r²SCAN+rVV10 run on monoclinic COSCl2 (space group P2_1/c) finished: occupation n_3p per Cl atom = 5.0, band center ε_3p − E_VBM of occupied Cl states = -2.77 eV
DFT (r2SCAN) run on cubic NiFe4Mo (space group F-43m) finished: occupation n_4d per Mo atom = 5.3, occupied Mo 4d band center relative to the Fermi level = -2.89 eV, occupation n_3d per Fe atom = 6.8, occupied Fe 3d band center relative to the Fermi level = -2.65 eV, occupation n_3d per Ni atom = 8.8, occupied Ni 3d band center relative to the Fermi level = -1.85 eV